Simulation summary

Q: What does HSE06 give for nitrogen incorporated on the oxygen sublattice paired with germanium incorporated on the gallium sublattice in monoclinic Ga2O3 (global-minimum configuration found for each charge state) (remark: the pair may not be bound; not checked against measurements)?
A: The lowest eigenvalue of the elastic dipole tensor in charge state +2, with the Fermi level at the VBM (positive for lattice expansion) is -8.0 eV, the elastic dipole tensor, middle principal component, q = +2, EF at VBM, positive if the defect expands the lattice is 3.5 eV and the highest principal component of the elastic dipole tensor, P_max (charge state +2, Fermi level at the valence band maximum, positive for expansion of the host) is 7.0 eV.

Task: estimate the PBEsol result for the bromine interstitial in theta-Al2O3 (C2/m) (lowest-energy structure on the migration pathway) (remark: not checked against measurements).
Answer: lowest eigenvalue of the elastic dipole tensor in charge state +1, with the Fermi level at the VBM (positive for lattice expansion) 9.1 eV, elastic dipole tensor, middle principal component, q = +1, EF at VBM, positive if the defect expands the lattice 18.3 eV and highest principal component of the elastic dipole tensor, P_max (charge state +1, Fermi level at the valence band maximum, positive for expansion of the host) 42.9 eV

Task: estimate the PBEsol result for the zinc interstitial in anatase (TiO2) (lowest-energy structure on the migration pathway) (remark: not checked against measurements).
Answer: lowest eigenvalue of the elastic dipole tensor in charge state +2, with the Fermi level at the VBM (positive for lattice expansion) 7.3 eV, elastic dipole tensor, middle principal component, q = +2, EF at VBM, positive if the defect expands the lattice 10.0 eV and highest principal component of the elastic dipole tensor, P_max (charge state +2, Fermi level at the valence band maximum, positive for expansion of the host) 16.4 eV

Task: estimate the DD-r²SCAN result for copper incorporated on the zinc sublattice in cubic ZnTe (F-43m) (global-minimum configuration found for each charge state) (remark: not checked against measurements).
Answer: lowest eigenvalue of the elastic dipole tensor in charge state 0 (positive for lattice expansion) -4.3 eV, median of the three elastic dipole tensor eigenvalues for the defect with charge 0 (positive when the crystal tends to expand) -1.0 eV and largest eigenvalue of the defect force-dipole tensor at charge 0 (positive when the defect expands the lattice) -1.0 eV

Task: estimate the PBEsol result for an oxygen vacancy paired with sulfur incorporated on the oxygen sublattice in wurtzite BeO (P63mc) (lowest-energy structure on the migration pathway) (remark: a rival form or path lies close; not checked against measurements).
Answer: lowest eigenvalue of the elastic dipole tensor in charge state +2, with the Fermi level at the VBM (positive for lattice expansion) 19.1 eV, elastic dipole tensor, middle principal component, q = +2, EF at VBM, positive if the defect expands the lattice 20.9 eV and highest principal component of the elastic dipole tensor, P_max (charge state +2, Fermi level at the valence band maximum, positive for expansion of the host) 30.5 eV

Q: What does HSE06 give for Cd on Ga's site next to Zn on Ga's site in zinc-blende GaP (F-43m) (in its lowest form at each charge) (remark: the pair may not be bound; not checked against measurements)?
A: The lowest eigenvalue of the elastic dipole tensor in charge state -2, with the Fermi level at the VBM (positive for lattice expansion) is 4.8 eV, the elastic dipole tensor, middle principal component, q = -2, EF at VBM, positive if the defect expands the lattice is 5.0 eV and the highest principal component of the elastic dipole tensor, P_max (charge state -2, Fermi level at the valence band maximum, positive for expansion of the host) is 5.3 eV.

Task: estimate the r2SCAN result for As on B's site next to C on As's site in cubic BAs (F-43m) (in its lowest form at each charge) (remark: not checked against measurements).
Answer: lowest eigenvalue of the elastic dipole tensor in charge state -1, with the Fermi level at the VBM (positive for lattice expansion) -4.4 eV, elastic dipole tensor, middle principal component, q = -1, EF at VBM, positive if the defect expands the lattice -4.4 eV and highest principal component of the elastic dipole tensor, P_max (charge state -1, Fermi level at the valence band maximum, positive for expansion of the host) 12.1 eV

Task: estimate the DD-r²SCAN result for O on F's site next to Y on Ca's site in CaF2 (Fm-3m) (in its lowest form at each charge) (remark: the supercell may bias an open shell's anisotropy; not checked against measurements).
Answer: lowest eigenvalue of the elastic dipole tensor in charge state +1, with the Fermi level at the VBM (positive for lattice expansion) -0.7 eV, elastic dipole tensor, middle principal component, q = +1, EF at VBM, positive if the defect expands the lattice 2.2 eV and highest principal component of the elastic dipole tensor, P_max (charge state +1, Fermi level at the valence band maximum, positive for expansion of the host) 2.8 eV

Q: What does r2SCAN give for Al on Si's site next to P on Si's site in 3C-SiC (F-43m) (in its lowest form at each charge) (remark: not checked against measurements)?
A: The lowest eigenvalue of the elastic dipole tensor in charge state 0 (positive for lattice expansion) is 0.9 eV, the median of the three elastic dipole tensor eigenvalues for the defect with charge 0 (positive when the crystal tends to expand) is 1.3 eV and the largest eigenvalue of the defect force-dipole tensor at charge 0 (positive when the defect expands the lattice) is 1.9 eV.

Q: What does r2SCAN give for Si on B's site next to a vacancy of N in BN (F-43m) (in its lowest form at each charge) (remark: not checked against measurements)?
A: The lowest eigenvalue of the elastic dipole tensor in charge state +2, with the Fermi level at the VBM (positive for lattice expansion) is 2.5 eV, the elastic dipole tensor, middle principal component, q = +2, EF at VBM, positive if the defect expands the lattice is 17.5 eV and the highest principal component of the elastic dipole tensor, P_max (charge state +2, Fermi level at the valence band maximum, positive for expansion of the host) is 17.5 eV.

Task: estimate the DD-r²SCAN result for nitrogen incorporated on the oxygen sublattice paired with aluminum incorporated on the germanium sublattice in hexagonal GeO2 (global-minimum configuration found for each charge state) (remark: the supercell may bias an open shell's anisotropy; depends on the cell's size; not checked against measurements).
Answer: lowest eigenvalue of the elastic dipole tensor in charge state +1, with the Fermi level at the VBM (positive for lattice expansion) -16.6 eV, elastic dipole tensor, middle principal component, q = +1, EF at VBM, positive if the defect expands the lattice 4.2 eV and highest principal component of the elastic dipole tensor, P_max (charge state +1, Fermi level at the valence band maximum, positive for expansion of the host) 6.3 eV

Task: estimate the r2SCAN result for tin incorporated on the gallium sublattice paired with magnesium incorporated on the gallium sublattice in hexagonal GaN (global-minimum configuration found for each charge state) (remark: not checked against measurements).
Answer: lowest eigenvalue of the elastic dipole tensor in charge state 0 (positive for lattice expansion) 9.6 eV, median of the three elastic dipole tensor eigenvalues for the defect with charge 0 (positive when the crystal tends to expand) 12.1 eV and largest eigenvalue of the defect force-dipole tensor at charge 0 (positive when the defect expands the lattice) 12.2 eV

Task: estimate the HSE06 result for the indium–vacancy pair in diamond-cubic Ge (Fd-3m) (global-minimum configuration found for each charge state) (remark: the spin is unsure).
Answer: lowest eigenvalue of the elastic dipole tensor in charge state -1, with the Fermi level at the VBM (positive for lattice expansion) -17.6 eV, elastic dipole tensor, middle principal component, q = -1, EF at VBM, positive if the defect expands the lattice -2.0 eV and highest principal component of the elastic dipole tensor, P_max (charge state -1, Fermi level at the valence band maximum, positive for expansion of the host) -2.0 eV

Task: estimate the HSE06 result for the copper interstitial paired with zirconium incorporated on the hafnium sublattice in monoclinic HfO2 (global-minimum configuration found for each charge state) (remark: not checked against measurements).
Answer: lowest eigenvalue of the elastic dipole tensor in charge state +1, with the Fermi level at the VBM (positive for lattice expansion) 4.5 eV, elastic dipole tensor, middle principal component, q = +1, EF at VBM, positive if the defect expands the lattice 8.6 eV and highest principal component of the elastic dipole tensor, P_max (charge state +1, Fermi level at the valence band maximum, positive for expansion of the host) 13.7 eV

Task: estimate the HSE06 result for an oxygen vacancy paired with yttrium incorporated on the lanthanum sublattice in hexagonal La2O3 (P-3m1) (global-minimum configuration found for each charge state) (remark: the supercell may bias an open shell's anisotropy; not checked against measurements).
Answer: lowest eigenvalue of the elastic dipole tensor in charge state +1, with the Fermi level at the VBM (positive for lattice expansion) -2.0 eV, elastic dipole tensor, middle principal component, q = +1, EF at VBM, positive if the defect expands the lattice -1.4 eV and highest principal component of the elastic dipole tensor, P_max (charge state +1, Fermi level at the valence band maximum, positive for expansion of the host) -1.1 eV

Task: estimate the r2SCAN result for silicon incorporated on the yttrium sublattice paired with nitrogen incorporated on the oxygen sublattice in cubic Y2O3 (global-minimum configuration found for each charge state) (remark: the supercell may bias an open shell's anisotropy; not checked against measurements).
Answer: lowest eigenvalue of the elastic dipole tensor in charge state +1, with the Fermi level at the VBM (positive for lattice expansion) -13.0 eV, elastic dipole tensor, middle principal component, q = +1, EF at VBM, positive if the defect expands the lattice -10.2 eV and highest principal component of the elastic dipole tensor, P_max (charge state +1, Fermi level at the valence band maximum, positive for expansion of the host) -7.6 eV

Q: What does HSE06 give for C on Si's site next to Hf on Si's site in β-Si3N4 (P63/m) (in its lowest form at each charge) (remark: the supercell may bias an open shell's anisotropy; not checked against measurements)?
A: The lowest eigenvalue of the elastic dipole tensor in charge state -1, with the Fermi level at the VBM (positive for lattice expansion) is -1.4 eV, the elastic dipole tensor, middle principal component, q = -1, EF at VBM, positive if the defect expands the lattice is 1.1 eV and the highest principal component of the elastic dipole tensor, P_max (charge state -1, Fermi level at the valence band maximum, positive for expansion of the host) is 28.8 eV.

Task: estimate the r2SCAN result for the hydrogen interstitial paired with tellurium incorporated on the arsenic sublattice in zinc-blende GaAs (global-minimum configuration found for each charge state).
Answer: lowest eigenvalue of the elastic dipole tensor in charge state 0 (positive for lattice expansion) 6.9 eV, median of the three elastic dipole tensor eigenvalues for the defect with charge 0 (positive when the crystal tends to expand) 6.9 eV and largest eigenvalue of the defect force-dipole tensor at charge 0 (positive when the defect expands the lattice) 7.5 eV

Task: estimate the DD-r²SCAN result for niobium incorporated on the zirconium sublattice paired with calcium incorporated on the zirconium sublattice in monoclinic ZrO2 (global-minimum configuration found for each charge state) (remark: the pair may not be bound; the supercell may bias an open shell's anisotropy; not checked against measurements).
Answer: lowest eigenvalue of the elastic dipole tensor in charge state -3, with the Fermi level at the VBM (positive for lattice expansion) 7.6 eV, elastic dipole tensor, middle principal component, q = -3, EF at VBM, positive if the defect expands the lattice 11.0 eV and highest principal component of the elastic dipole tensor, P_max (charge state -3, Fermi level at the valence band maximum, positive for expansion of the host) 23.2 eV

Q: What does HSE06 give for a zirconium vacancy paired with phosphorus incorporated on the silicon sublattice in zircon (ZrSiO4) (global-minimum configuration found for each charge state) (remark: not checked against measurements)?
A: The lowest eigenvalue of the elastic dipole tensor in charge state -3, with the Fermi level at the VBM (positive for lattice expansion) is 10.4 eV, the elastic dipole tensor, middle principal component, q = -3, EF at VBM, positive if the defect expands the lattice is 14.3 eV and the highest principal component of the elastic dipole tensor, P_max (charge state -3, Fermi level at the valence band maximum, positive for expansion of the host) is 14.4 eV.

Task: estimate the DD-r²SCAN result for the chromium interstitial paired with substitutional gallium in Si-I (global-minimum configuration found for each charge state).
Answer: lowest eigenvalue of the elastic dipole tensor in charge state +1, with the Fermi level at the VBM (positive for lattice expansion) 3.8 eV, elastic dipole tensor, middle principal component, q = +1, EF at VBM, positive if the defect expands the lattice 6.4 eV and highest principal component of the elastic dipole tensor, P_max (charge state +1, Fermi level at the valence band maximum, positive for expansion of the host) 9.1 eV

Q: What does DD-r²SCAN give for the lanthanum interstitial in zinc-blende ZnS (lowest-energy structure on the migration pathway) (remark: not checked against measurements)?
A: The lowest eigenvalue of the elastic dipole tensor in charge state +3, with the Fermi level at the VBM (positive for lattice expansion) is 14.4 eV, the elastic dipole tensor, middle principal component, q = +3, EF at VBM, positive if the defect expands the lattice is 27.2 eV and the highest principal component of the elastic dipole tensor, P_max (charge state +3, Fermi level at the valence band maximum, positive for expansion of the host) is 27.4 eV.

Q: What does DD-r²SCAN give for the oxygen self-interstitial paired with tin incorporated on the silicon sublattice in α-quartz SiO2 (P3221) (global-minimum configuration found for each charge state) (remark: the supercell may bias an open shell's anisotropy; not checked against measurements)?
A: The lowest eigenvalue of the elastic dipole tensor in charge state +2, with the Fermi level at the VBM (positive for lattice expansion) is -1.5 eV, the elastic dipole tensor, middle principal component, q = +2, EF at VBM, positive if the defect expands the lattice is 5.5 eV and the highest principal component of the elastic dipole tensor, P_max (charge state +2, Fermi level at the valence band maximum, positive for expansion of the host) is 8.5 eV.

Task: estimate the HSE06 result for silver incorporated on the zinc sublattice in wurtzite ZnO (global-minimum configuration found for each charge state) (remark: not checked against measurements).
Answer: lowest eigenvalue of the elastic dipole tensor in charge state 0 (positive for lattice expansion) 4.4 eV, median of the three elastic dipole tensor eigenvalues for the defect with charge 0 (positive when the crystal tends to expand) 7.5 eV and largest eigenvalue of the defect force-dipole tensor at charge 0 (positive when the defect expands the lattice) 7.5 eV